Y8CAs3S3 [R-3m] by DFT-r2SCAN → density of electronic states at ε_F 0.39 per eV per atom
Cu3Bi [P-3m1] by r2SCAN+rVV10 → density of electronic states at ε_F 0.40 per eV per atom